At the PBEsol ΔSCF on r²SCAN+rVV10 geometries level, a B atom (bonded to 4 H and B; 1.8 Å above the adsorbate-free surface's top heavy atom) of intact adsorbed B2H6 on beta-Si<sub>3</sub>N<sub>4</sub> (0001) (clean surface) (surface concentration Γ = 0.67 nm⁻²) (remark: its lab check passed, but had no case like this; the surface is metastable, as it has a lower form; at best metastable, as a reacted form is lower) shows a core-level B 1s binding energy (from the vacuum level of the adsorbate-free surface, calibrated to one measured line) of 196.96 eV.